[r2SCAN+rVV10] otherwise Cl-passivated Si(001)-(2 × 1) surface, reaction SiH2Br2(g) → SiH2Br* + Br* (dissociative adsorption) at the two atoms of one dimer (bare Si and bare Si), 2.36 nm² cell: length of the new Si-Si bond in the product = 2.36 Å, final length of the Br-Si bond formed in the reaction = 2.22 angstrom